First-principles data

Formula	Symmetry	Case	Method	¹⁴N Fermi contact hyperfine constant [MHz]	Dipolar hyperfine coupling T of ¹⁴N (A∥ = A_iso + 2T) [MHz]	¹⁴N quadrupole coupling constant e²qQ/h [MHz]	Asymmetry parameter η	Voronoi spin population of the atom [electrons]	s contribution to the site's PAW-sphere spin magnetisation [electrons]
monoclinic HfO2	P21/c	N on O's site next to N on O's site, charge +3, spin 1/2, on the O site with 3 Hf at a mean 2.08 Å and the O site with 3 Hf at a mean 2.08 Å, about C1 symmetry, nucleus: N with 1 N at 1.18 Å and 3 Hf at 2.33 to 2.84 Å, part of the defect and with the most spin, mean of 2 alike	HSE06	6.40	21.9	4.14	0.07	0.397	0.006